| crystal | symmetry | system | theory | remark | result |
|---|---|---|---|---|---|
| HfZrO4 | Pc | Sr on Hf's site, an ordered alloy | PBE0 | - | transition level above valence band (0/-2) 1.57 eV |
| m-ZrO2 | - | Cl dopant on an O site neighboring a Zr monovacancy | r2SCAN | Cl_O–v_Zr can rearrange into a lower defect; the host may rearrange around v_Zr(-2); v_Zr can rearrange into a lower defect | binding energy (positive if they attract) (Cl_O(+1) + v_Zr(-2) → Cl_O–v_Zr(-1)) 3.22 eV |
| LaAuSe2 | Pbcm, #57 | (110) facet, outermost layer Se, subsurface La, from the bulk band edges | r2SCAN+rVV10 | - | electron affinity 3.63 eV |
| Ca3Al3NbSi2O14 | P321, #150 | F dopant on an O site, site 2d at 1/3 2/3 0.78, in the growth that favours it most | r2SCAN with HSE06 band edges | further charges may be stable | formation energy with Fermi level in mid gap -0.27 eV |
| Y2O2(O2) | C2/m, #12 | N dopant on an O site, site 4i at 0.41 0 0.56 | r2SCAN with HSE06 band edges | - | transition level above valence band (+1/0) 2.13 eV; transition level below conduction band (+1/0) 3.62 eV; transition level above valence band (0/-1) 2.67 eV; transition level below conduction band (0/-1) 3.07 eV |
| stannite Cu2CdSnSe4 | - | Se monovacancy, in the growth that favours it most | r2SCAN with HSE06 band edges | further charges may be stable | formation energy with Fermi level at valence band top (charge 0) 1.23 eV |
| MgSeO4 | Cmcm, #63 | N dopant on an O site, site 8g at 0.25 0.47 0.25 | r2SCAN with HSE06 band edges | further charges may be stable | unpaired electrons (charge 0) 1; unpaired electrons (charge -1) 0.00 |
| Cu2GaBS4 | I-4, #82 | S-on-Ga antisite defect | HSE06 | - | transition level above valence band (-2/-3) 2.12 eV; transition level below conduction band (-2/-3) 0.95 eV |
| Hf3Te2 | I4/mmm, #139 | - | r2SCAN+rVV10 | - | layer strain when freed 0.0 %; layer spacing in the crystal 9.13 Å; shortest contact between layers 4.03 Å |
| Ti6CN2 | P42/mnm, #136 | C–N antisite pair, charge: 0 | r2SCAN | - | energy to exchange two nearby atoms 0.04 eV |
| Ba3Mn2PtO9 | R-3m, #166 | (01-12) facet, outermost layer a half-occupied layer of O, subsurface Ba, from the bulk band edges | HSE06 | - | ionization potential 5.52 eV |
| wurtz-stannite Cu2CdSiS4 | - | Si-on-Cu antisite defect, in the growth that favours it most | r2SCAN with HSE06 band edges | - | formation energy with Fermi level at valence band top (charge +3) 0.61 eV; formation energy with Fermi level at valence band top (charge +2) 1.27 eV; formation energy with Fermi level at valence band top (charge +1) 1.54 eV; formation energy with Fermi level at valence band top (charge 0) 3.51 eV; formation energy with Fermi level at valence band top (charge -1) 4.80 eV; formation energy with Fermi level at valence band top (charge -2) 7.36 eV |
| ZnAl2SeS3 | P1, #1 | (001) facet, outermost layer a half-occupied layer of Al, subsurface 2 S, from the bulk band edges | r2SCAN | - | ionization potential 7.03 eV |
| orthorhombic LaYO3 | Pnma | Dy on La's site, in the growth that favours it most | r2SCAN with HSE06 band edges | further charges may be stable | formation energy with Fermi level in mid gap 0.59 eV |
| A15 Nb3Al | Pm-3n, #223 | dilute solid solution of barium | r2SCAN | it replaces Al | heat of solution at saturation 3.19 eV; change of volume 12.8 Å³ per solute atom |
| Cd8Te7Se | F-43m, #216 | Cd vacancy diffusion, ion charge: 2, path: the easiest | r2SCAN+rVV10 on a learned potential's paths | - | migration barrier 0.89 eV |
| θ-Al2O3 | - | F dopant on an O site neighboring a F dopant on an O site | PBE0 | - | transition level above valence band (+2/0) 5.69 eV; transition level above valence band (0/-1) 6.56 eV; transition level above valence band (-1/-2) 6.85 eV |
| La3BO3N2 | Pnma, #62 | (100) facet, outermost layer O, subsurface O and O | r2SCAN | - | outer atoms move out from slab middle (O) -0.26 Å |
| BaW0.5Mo0.5O4 | I41/a, #88 | random mixed crystal | r2SCAN | - | mixing energy 0.1 meV/atom; interaction parameter 0.002 eV per shared site; density 5.62 g/cm³; volume above Vegard's law 0.0 % |
| YCI | C2/m, #12 | (001) facet, outermost layer I, subsurface Y | r2SCAN+rVV10 | - | cleavage energy 15.3 meV/Å²; tensile surface stress averaged over directions 0.0 N/m |
| β-GaS | P63/mmc | F on S's site | r2SCAN+rVV10 with HSE06 band edges | - | emission width at 300 K (hole capture at charge 0) 0.43 eV |
| BaCu2GeSe4 | P3121, #152 | N dopant on a Se site, site 6c at 0.11 0.77 0.5 | r2SCAN+rVV10 with HSE06 band edges | - | unpaired electrons (charge 0) 1; unpaired electrons (charge -1) 0.00 |
| AgBiFe2O6(O2) | P1, #1 | (-112) facet, outermost layer Bi, subsurface O, from the bulk band edges | r2SCAN | - | electron affinity 4.82 eV |
| CeRu3B2 | P6/mmm, #191 | - | r2SCAN | - | formation energy -0.54 eV/atom |